Simulation summary

GaSb, Ca dopant on a Ga site | HSE | nearest-neighbour distance dNN of Ca (neighbour: Sb), charge 0 2.92 angstrom | off-centre displacement of the Ca atom at charge 0 1.08 angstrom | nearest-neighbour distance dNN of Ca (neighbour: Sb), charge -1 2.93 angstrom | off-centre displacement of the Ca atom at charge -1 2.24 angstrom